Crystal & Symmetry & System & Functional & Remark & Surface energy [J/m2] \\
\hline
VMo$_2$CrN$_4$ & No. 156 & (11-20)-oriented surface, 4.2 Å thin film & HSE06 hybrid DFT & doubtful: it includes the strain energy of another functional's geometry & 2.93 \\
BaAgBiTe$_3$ & No. 11 & (010)-oriented surface, 6.8 Å thin film & HSE06 hybrid DFT & - & 0.43 \\
Ga5PAs3Sb & Cm & (010) surface, 8.1 Å film & SG4 & doubtful: it includes the strain energy of another functional's geometry & 0.62 \\
lisiguangite (CuPtBiS$_3$) & - & (001)-oriented surface, 18.7 Å thin film & r2SCAN meta-GGA & - & 0.35 \\
monoclinic GeO$_2$ & No. 14 & (001)-oriented surface, 7.0 Å thin film & r2SCAN meta-GGA & - & 1.37 \\
Ga$_4$NP$_2$As & No. 156 & (11-20)-oriented surface, 5.6 Å thin film & r2SCAN meta-GGA & doubtful: the reference from which the result counts may be unsound & 0.60 \\
Ta$_3$Ru$_4$Al & No. 166 & (11-20)-oriented surface, 6.6 Å thin film & MACE-MPA-0 (machine-learned potential) & - & 2.04 \\
Ru$_3$PtNi$_2$ & No. 51 & (100)-oriented surface, 5.6 Å thin film & GGA-PBEsol & - & 2.80 \\